{"compound": "reaction NiCp(NO)* → Ni(NO)* + (Cp)* on Si-terminated NiSi2(111)", "method": "rev-vdW-DF2", "stretched Ni-C bond length in the TS geometry (bond breaking) [Å]": 2.22, "imaginary frequency of the transition state (magnitude, rigid slab) [1/cm]": 54, "net atomic Bader charges summed over the adsorbate in the transition state [e]": -1.14, "zero-point energy correction to the forward activation energy [eV]": -0.03}
{"compound": "reaction Ni(Cp)* + H* → Ni* + CpH* on Ni-terminated δ-Ni2Si(100) (axes b < a < c)", "method": "rev-vdW-DF2", "remark": "the saddle is only one stage's, and another may be higher; DFT didn't follow the whole path", "stretched Ni-C bond length in the TS geometry (bond breaking) [Å]": 2.01, "dTS(C-H), forming bond [Å]": 1.47, "imaginary frequency of the transition state (magnitude, rigid slab) [1/cm]": 825, "net atomic Bader charges summed over the adsorbate in the transition state [e]": -0.34, "zero-point energy correction to the forward activation energy [eV]": -0.02}
{"compound": "reaction NiCp(NO)* → Ni(NO)* + (Cp)* on Ni/Si-terminated NiSi(111)", "method": "rev-vdW-DF2", "remark": "DFT didn't follow the whole path", "stretched Ni-C bond length in the TS geometry (bond breaking) [Å]": 2.55, "imaginary frequency of the transition state (magnitude, rigid slab) [1/cm]": 68, "net atomic Bader charges summed over the adsorbate in the transition state [e]": -2.04, "zero-point energy correction to the forward activation energy [eV]": -0.07}
{"compound": "the reaction Ni(C2H5)Cl* + H* → NiCl* + C2H6* on Ni(111)", "method": "rev-vdW-DF2", "remark": "the saddle is only one stage's, and another may be higher; DFT didn't follow the whole path", "stretched Ni-C bond length in the TS geometry (bond breaking) [Å]": 2.00, "dTS(C-H), forming bond [Å]": 1.61, "imaginary frequency of the transition state (magnitude, rigid slab) [1/cm]": 449, "net atomic Bader charges summed over the adsorbate in the transition state [e]": -0.21, "zero-point energy correction to the forward activation energy [eV]": 0.02}